First-principles data

MoPdNi2Ge2 [P4mm], uniaxially strained by -1% along [001] / HSE06 / average DOS within approximately ±0.2 eV of the Fermi level: 0.490 states/eV per atom / energy relative to the unstrained structure: 0.816 meV atom⁻¹ / uniaxial stress (tension positive): -1.958 GPa
CdSe [P42/mnm] / WC / computed band gap: 0.77 eV [experimental value: CdSe (α, P63mc): band gap 1.74 eV (298 K)]
BaSrPtI [P21/m] / r2SCAN+SOC / ΔEf: -1.30 eV atom⁻¹
K2GaH5 [P4/mmm] / N12 / hole conductivity effective mass (directional harmonic mean): 0.763 m_0 / polycrystalline shear modulus in the Voigt-Reuss-Hill approximation: 16.13 GPa / Young's modulus (Voigt–Reuss–Hill average): 38.90 GPa / stiffness matrix element C11: 43.33 GPa / stiffness matrix element C12: 4.68 GPa
ScAsO4 [Pbcn] / GAM (remark: doubtful: it includes the strain energy of another functional's geometry) / ΔEf: -1.91 eV atom⁻¹
SrTaNO2 [P4mm], on the lattice of BaTaNO2 / LDA / computed band gap: 1.28 eV [experimental value: unstrained SrTaNO2 (perovskite, I4/mcm): optical gap 2.1 eV (powder, 298 K, diffuse reflectance onset)]
ordered MoS1.75Te0.25 [R3m] / PBEsol / volume: 18.5 Å^3/atom
LaPt4Ag [P-6m2] / HSE06 (remark: doubtful: it includes the strain energy of another functional's geometry) / ΔEf: -0.73 eV atom⁻¹
YTlPbI6 [P312] / r²SCAN / wavenumber of the lowest-lying optical phonon at the Brillouin zone centre (negative if imaginary): 11.08 cm^-1 / relative permittivity εr (electronic contribution, averaged over directions): 4.469 / directionally averaged long-wavelength refractive index: 2.114 / birefringence (ne − no): -0.107
ordered AlSiAs0.5P0.5 [Cm] / SOGGA (remark: doubtful) / relative permittivity εr (electronic contribution, averaged over directions): 10.91 / directionally averaged long-wavelength refractive index: 3.304
NaAgZnSiTe4 [I-4] / r²SCAN / electron band mass: 0.16 m_0
PbCaF4 [I41/amd] / MS0 / hole conductivity effective mass (directional harmonic mean): 2.987 m_0